Q: What does mBEEF give for the (001) surface plane of tetragonal Pt-Cu compound PtCu$_8$ (space group I4/mmm) (t$_{film}$ = 7.3 Å) (remark: doubtful: it includes the strain energy of another functional's geometry)?
A: The specific surface energy is 1.53 J/m2.